Simulation summary

## (001) scheelite-type O₄RbTc surface in I4₁/a, 6.5 Å thick layer
MS2 results
remark: doubtful: it includes the strain energy of another functional's geometry
surface formation energy: 0.14 J m⁻²